Computed values

compound & system & theory & remark & result \\
\hline
low quartz (silica) & Sn$_{\mathrm{Si}}$–V$_{\mathrm{O}}$, charge -1, spin 1/2, about C1 symmetry, nucleus: O with 2 Si at 1.61 to 1.63 Å, 3.76 Å from the atom with the most spin & PBEsol on HSE06 geometries & - & isotropic hyperfine interaction with the oxygen-17 nucleus -54.5 MHz; anisotropic part b of the ¹⁷O hyperfine interaction (A∥ = a$_{iso}$ + 2b) -8.66 MHz; ¹⁷O quadrupolar coupling constant C$_{Q}$ -4.49 MHz; net unpaired spin inside the atomic Voronoi polyhedron 0.059 electrons \\
amorphous indium gallium zinc oxide with an atomic ratio of In:Ga:Zn = 1:3:2 & Ga atom (bonded to 4 O; 3.09 Å from the defect) at an O vacancy holding one H (charge -1; as H on metal; the missing O was bonded to 1 In, 1 Ga and 1 Zn; nearest metals Zn at 1.5 Å, Ga at 1.6 Å, In at 2.4 Å, Ga at 3.1 Å and Zn at 3.3 Å) & LAK on r2SCAN geometries & such values missed their lab check; a learned potential made the glass; the structure isn't a minimum in HSE06; metals trap two of the electrons, and in HSE06 such forms are almost never as stable as charge +1 & ⁷¹Ga quadrupolar coupling constant C_Q 16.1 MHz \\
gaseous SiCl2(NH2)2 & - & PBE0-D3(BJ) & - & electric dipole moment 2.32 D; HOMO level -8.05 eV; calculated ε$_{LUMO}$ − ε$_{HOMO}$ 7.60 eV; ZPE 149.7 kJ mol⁻¹; standard molar entropy at 298 K 354 J/(mol K); calculated harmonic wavenumber of the strongest IR absorption band 558 cm-1 \\
amorphous HfO2 with 6.7 OH per nm² & reaction O-H* + HfCl4 → O-HfCl3* + HCl at a full inhibitor layer of iodoethane (bound by EtI → C2H5* + I*; 1.7 per nm²), less one molecule per cell,, 1.19 nm² cell & rev-vdW-DF2//r2SCAN+rVV10 & not checked against measurements; one patch of a glass that a learned potential made & ΔE‡ relative to the separated reactants -0.67 eV; activation barrier from the adsorbed state 1.39 eV; increase in TS energy caused by the inhibitor, relative to the uninhibited surface, each at its best site 0.65 eV; reaction energy from the separated reactants to the adsorbed products -1.28 eV; ΔE$_{rxn}$ (separated reactants → separated products) -0.73 eV \\
the reaction CNH* → NH* + C* on Al/Ir-terminated IrAl(110) & - & r2SCAN+rVV10//rev-vdW-DF2 & the same calculation in rev-vdW-DF2 missed its lab check & forward activation barrier from the adsorbed reactant 2.05 eV \\
vacancy-compensated La-doped Pca2₁ Hf$_{0.5}$Zr$_{0.5}$O$_{2}$, La on 6.25% of cation sites and vacancies on 1.56% of O sites & 0% biaxially strained (111) film, disorder represented by a single Hf$_{15}$Zr$_{15}$La$_{2}$O$_{63}$ SQS, concerted polarization flip via Pbcm as the oxygens pass between cations from one side of their plane to the other & r2SCAN+rVV10 & - & mean anion displacement between the two polarization states, relative to the cations 0.697 Å; path-averaged effective charge of an anion -2.03 e \\
InGaZnO$_{4}$ with an amorphous structure & O atom (neighbours Zn at 2.09 Å (which has 3 O), In at 2.10 Å (6 O), In at 2.25 Å (5 O), In at 2.33 Å (6 O); 2.57 Å from the defect) at an O vacancy (charge 0; the missing O was bonded to 1 In, 1 Ga and 2 Zn; nearest metals Zn at 1.5 Å, Ga at 2.0 Å, Zn at 2.3 Å, In at 2.9 Å and Ga at 3.3 Å), 1 eV line broadening, absolute energy scale set by the measured peak of ZnO & r2SCAN with a full core hole & such values missed their lab check; a learned potential made the glass & leading-edge position of the O K-edge XAS at σ$_{abs}$ = 0.25 Mb 531.41 eV; intensity-weighted mean energy of the O K-edge absorption (528–548 eV) 538.03 eV; location of the 1st of 3 maxima in the O K-edge absorption cross-section 532.9 eV; position of the 2nd of 3 oxygen K-edge absorption peaks 535.4 eV; O K-edge absorption peak energy (3rd of 3 peaks) 539.7 eV \\
a-GaZnO (Ga:Zn = 1:2) & O atom (bonded to 1 Ga and 3 Zn; 3.73 Å from the defect) at interstitial H (charge -1; as a hydroxyl; nearest metals Zn at 2.4 Å, Ga at 2.4 Å, Zn at 2.4 Å, Zn at 2.7 Å and Zn at 2.7 Å) & HSE06 on r2SCAN geometries & such values missed their lab check; a learned potential made the glass; metals trap two of the electrons, and in HSE06 such forms are almost never as stable as charge +1; the sign means little, as η is near 1 & ¹⁷O quadrupole coupling C_Q (eQV_zz/h) -2.60 MHz \\
lone Zn atom on a substrate-free pristine 1H-WSe$_{2}$ single layer & adsorption site, 81-atom periodic sheet & HSE06+rVV10 on r2SCAN+rVV10 geometries & - & top filled electronic level, measured from the vacuum level on the side where the atom sits -5.58 eV; E$_{LUMO}$ − E$_{vac}$ (atom side) -3.51 eV \\
ZrO$_{2}$ in the tetragonal P42/nmc phase & on a (011) polar-phase template at 0% epitaxial strain, each phase in its own minimum-energy orientation & LDA & the same calculation in r2SCAN+rVV10 missed its lab check & direction-averaged clamped-strain static permittivity 45.6; zero-frequency out-of-plane permittivity, strain-clamped, with in-plane fourfold axis 58.6; ε$_{min}$^S (static, smallest principal value) 19.4; intermediate principal clamped static permittivity ε^S 58.6; maximum principal value of the clamped static dielectric tensor (constant strain) 58.9 \\
the gas-phase reaction AlEt3 + H2O → AlEt2(OH) + C2H6 & - & transition-state theory on ωB97M-V//PBE0-D3(BJ) & not checked against measurements; the reactants first form a complex; the barrier from the reactants' complex may be much higher & log10 of the rate per molecule in s⁻¹ at a co-reactant partial pressure of 100 Pa and 200 °C 3.6; log10 of the rate per molecule in s⁻¹ at a co-reactant partial pressure of 100 Pa and 300 °C 3.4; log10 of the rate per molecule in s⁻¹ at a co-reactant partial pressure of 100 Pa and 400 °C 3.3 \\
dissociation of adsorbed Mo(NH$_{2}$)Br$_{3}$ into adsorbed Mo(NH)Br$_{3}$ and H on Mo/N-terminated β-Mo$_{2}$N(001) & - & harmonic transition-state theory on RPBE//rev-vdW-DF2 & - & log10(k$_{1}$/s⁻¹), forward step, T = 200 °C 0.6; log10(k$_{1}$/s⁻¹), forward step, T = 300 °C 2.8; log10(k$_{1}$/s⁻¹), forward step, T = 400 °C 4.4 \\
c-silicon & N$_{\mathrm{i}}$, charge 0, spin 1/2, about Cs symmetry, nucleus: Si with 4 Si at 2.36 to 2.45 Å, 5.66 Å from the atom with the most spin & DD-PBE0 on HSE06 geometries & - & net unpaired spin inside the atomic Voronoi polyhedron 0.059 electrons \\
hydroxylated α-Al$_{2}$O$_{3}$(1$\bar{1}$02) with 4.1 terminal OH and 4.1 bridging OH per nm², with HfCl$_{4}$ adsorbed & molecular adsorbate, areal density 0.82 nm⁻² & HSE06-D3//r2SCAN+rVV10 & not checked against measurements; a bond of the surface opens & ΔE$_{ads}$ (negative means binding) -3.73 eV \\
Mo(110) (clean surface) & reaction MoO2Br2 → MoOBr2* + O* at a full inhibitor layer of acetylacetone (enol) (bound by Hacac → C5H7O2* + ½ H2; 3.3 per nm²), supercell area of 1.54 nm² & optB88-vdW//r2SCAN+rVV10 & not checked against measurements; the top may be a constrained point on the way into the layer & ΔE‡ relative to the separated reactants -0.15 eV; increase in TS energy caused by the inhibitor, relative to the uninhibited surface, each at its best site 4.80 eV \\
clean Ru(10$\bar{1}$0) compared with amorphous HfO$_{2}$ with an OH density of 6.7 nm⁻² & initial uptake of MoO2Cl2 with no inhibitor, 10 Pa precursor partial pressure & transition-state theory on r2SCAN+rVV10 (no better than guessing on published processes) & this method missed its lab check on sticking probabilities; first steps on ideal surfaces, not a film's selectivity; one patch of a glass that a learned potential made; this approach missed its lab check on selectivity; uptake on Ru(10-10) may be too high & log10 of the Ru(10$\bar{1}$0)/HfO$_{2}$ uptake rate ratio at 250 °C 0.0; log10 of the Ru(10$\bar{1}$0)/HfO$_{2}$ uptake rate ratio at 400 °C 0.0; log10 of the Ru(10$\bar{1}$0)/HfO$_{2}$ uptake rate ratio at 550 °C 0.0 \\